Ir3Ge2 (Cmcm) by DFT (r2SCAN) -> E_f -0.19 eV/atom
Hf3BN2 (Immm, No. 71), interstitial nickel atom by DFT (r2SCAN) -> binding energy of a single interstitial Ni atom -4.16 eV, effective volume of one added nickel atom 15.2 Å3, M_tot(host cell + one Ni atom) − M_tot(host cell) 0.00 μB